When MnZnTe2 in R3m, no. 160 is calculated with DFT-PBEsol (remark: not the ground state), the magnetization M is 1.24 μB per atom.
We ran rev-vdW-DF2 on a sheet of iron dichloride (FeCl2) in R-3m, no. 166 (1 layer) and found that its magnetization M is 1.33 μB per atom.
When the (1 1 0) surface plane of FeCoB in Fmmm, no. 69 (7.1 Å film) is calculated with DFT-PBEsol, the magnetization M is 1.01 μB per atom.
When Fe2ZnGe in P4/mmm is calculated with DFT (LDA), the magnetization M is 0.38 μB per atom.
When the (010) surface of CoFe in Cmme (7.9 Å film) is calculated with DFT-PBE, the magnetization M is 2.18 μB per atom.
When FeNiB in Ima2, no. 46 is calculated with DFT-PBEsol, the magnetization M is 0.69 μB per atom.
We ran RPBE on a sheet of TiVO4 and found that its magnetization M is 0.17 μB per atom.
When the (1 0 0) surface plane of ordered MnSi0.5Ge0.5 in P2_1, no. 4 (4.6 Å film) is calculated with DFT-PBE, the magnetization M is 1.14 μB per atom.